PBEsol+U gives RuAsO4 (space group No. 109) (remark: without LO-TO splitting) a highest zone-center phonon of 821 cm⁻¹.
r2SCAN+rVV10 gives Ba2ZnHfS5 (space group Cmc21) a mean phonon frequency (Ba) of 93 cm-1, a mean phonon frequency (Zn) of 138 cm-1, a mean phonon frequency (Hf) of 104 cm-1 and a mean phonon frequency (S) of 233 cm-1.